BaN [C2/m] by r2SCAN+D3 => enthalpy of formation -0.68 eV per atom
Ca5Au4Te3 [P-3m1] by r2SCAN+rVV10 => enthalpy of formation -1.28 eV per atom
Li4Sc2Si2O9 [P1] by r²SCAN => enthalpy of formation -2.94 eV per atom
La2SnTe [R-3m] by PBE => enthalpy of formation -1.20 eV per atom
CaCO3 [P21/m] by r²SCAN => enthalpy of formation -2.42 eV per atom; vs experimental value: CaCO3 (trigonal, R-3c): formation enthalpy -1207 kJ/mol, or -2.502 eV/atom
La2PI2 [P-3m1] by optB86b-vdW => enthalpy of formation -1.63 eV per atom
LiGaSiTe4 [I-4] by r²SCAN => enthalpy of formation -0.46 eV per atom
rock-salt AgBr by r²SCAN => enthalpy of formation -0.44 eV per atom; vs experimental value: formation enthalpy -100.4 kJ/mol (bromargyrite, 298 K)